Simulation summary

Task: estimate the DFT-PBEsol result for V_Ta at the ⟨100⟩ edge dislocation in Ta [Im-3m] (⟨100⟩(011) slip system, dislocation line along ⟨011⟩, one defect every 9.3 Å along the dislocation).
Answer: distance from the dislocation core center to the most stable site 1.4 Å

Task: estimate the HSE06-D3(BJ)//r2SCAN+rVV10 result for the reaction O-H* + InMe3 → O-InMe2* + CH4 (first ligand exchange) on hydroxylated monoclinic HfO2(-111) with 2.3 terminal and 2.3 bridging OH/nm² (surface supercell of 1.31 nm²) (remark: r2SCAN+rVV10 missed its lab check on barriers).
Answer: barrier height referenced to the adsorbed state 0.73 eV, transition-state energy relative to the separated reactants -0.69 eV, barrier for the back reaction of the adsorbed products 1.37 eV and overall kinetic barrier for reaction and desorption (largest cumulative climb between any state and a later one) 0.73 eV

Task: estimate the transition-state theory on PBEsol with r2SCAN+rVV10's prefactor result for Ag adatom on monolayer MoS2, biaxial tensile strain ε = 3%, single-adatom limit (remark: the same calculation in r2SCAN+rVV10 missed its lab check on barriers).
Answer: hop frequency per pathway in the easiest direction at 25 °C 6.2e+10 s⁻¹

Task: estimate the BEEF-vdW + harmonic transition-state theory on rescaled rev-vdW-DF2 geometries and vibrations result for P out-diffusion at Si-terminated PtSi(011) (axis convention b < a < c, θ(P) = 1.3 nm⁻², hop from the preferred site 0–2.37 Å deep to the preferred adsorption site) (remark: not checked against measurements; metastable, as a structure with a displaced host atom lies over 1 eV lower; the saddle leads to a state with a displaced host atom).
Answer: log₁₀(k/s⁻¹) at 200 °C 10.7, log₁₀(k/s⁻¹) at 300 °C 11.1 and log₁₀(k/s⁻¹) at 400 °C 11.3

Task: estimate the RPBE result for diffusion of the substitutional Co–V_Ru complex along the [1-10]-axis Σ3 (111) symmetric tilt grain boundary of RuAl (CsCl type) (remark: not checked against measurements).
Answer: migration energy along [1-10] 2.12 eV, migration energy along [11-2] 2.12 eV, lowest-direction migration energy relative to bulk 0.09 eV and migration barrier in the easiest direction minus the bulk's, plus the segregation energy -0.69 eV

Q: What does r2SCAN+rVV10//rev-vdW-DF2 give for MoO2F2 on the (110) surface of molybdenum precovered with 7.1 CH3 species per nm² (A = 1.12 nm²) (remark: the same calculation in rev-vdW-DF2 missed its lab check on clean surfaces; it may split as it lands)?
A: The weakening of adsorption relative to the clean surface (positive if weaker) is 0.96 eV.

Q: What does DD-r2SCAN give for zirconium-site palladium (PdZr) in monoclinic ZrO2 (N↑ − N↓ equivalent to 1 μB at q = -1 and 0 μB at q = -2, higher-lying local minimum at q = -2) (remark: a lower electronic state was found; such barriers missed their lab check, and real ones can be far lower)?
A: The classical barrier to electron trapping by the defect in charge state -1, from configuration-coordinate curves is 0.47 eV and the Marcus barrier for electron capture in charge state -1 is 0.42 eV.

Q: What does DFT-r2SCAN give for a Ga atom (bonded to 4 O; 3.55 Å from the defect) at interstitial H (charge +1; as a hydroxyl; nearest metals Ga at 2.4 Å, Ga at 2.4 Å, Ga at 3.0 Å, Ga at 3.1 Å and In at 3.4 Å) in amorphous InGaO_x (In/Ga = 1/2) (remark: such values missed their lab check; a learned potential made the glass)?
A: The ⁷¹Ga NMR quadrupolar coupling parameter C_Q is -14.8 MHz and the asymmetry parameter of the nuclear quadrupole interaction is 0.88.

Task: estimate the ωB97M-V//ωB97X-D3(BJ) result for the gas-phase dissociation SbCl3(NHMe2) → SbCl2(NHMe2) + Cl (remark: not checked against measurements).
Answer: bond dissociation energy at 0 K 3.52 eV

Q: What does RPBE//rev-vdW-DF2 give for O2(ad) on an Ir(211) slab preloaded with 1.6 acac ligands per nm² (1.82 nm² cell, acac: acetylacetonate) (remark: the same calculation in rev-vdW-DF2 missed its lab check on clean surfaces; an adsorbed state may be short-lived; only a state on top of the layer, and a chemisorbed one may have been missed; the layer has a lower arrangement that the search missed; the search may have missed a lower arrangement of the layer)?
A: The binding energy to the surface (negative if bound) is -0.21 eV.

Task: estimate the transition-state theory with Eckart tunneling on r2SCAN-D4//ωB97X-D3(BJ) result for the bimolecular gas-phase exchange WO2Cl2 + GeH4 → WH(O)2Cl + GeH3Cl (remark: not checked against measurements).
Answer: log10 of the high-pressure-limit rate constant (cm³ molecule⁻¹ s⁻¹) at 100 °C -30.3, log10 of the high-pressure-limit rate constant (cm³ molecule⁻¹ s⁻¹) at 200 °C -26.7, log10 of the high-pressure-limit rate constant (cm³ molecule⁻¹ s⁻¹) at 300 °C -24.3 and log10 of the high-pressure-limit rate constant (cm³ molecule⁻¹ s⁻¹) at 400 °C -22.7

Task: estimate the RPBE//r2SCAN+rVV10 result for the ligand transfer F* + B(OCH3)3 → OCH3* + BF(OCH3)2, which hands OCH3 to a top La atom (originally bonded to 9 F) on LaF3(0001) (1.33 nm² cell) (remark: r2SCAN+rVV10 missed its lab check on barriers; a higher saddle may lie on the way; a lower path may exist; the saddle covers only a later part of the step; the saddle covers only part of the step).
Answer: E_TS − E_products(ads) 0.89 eV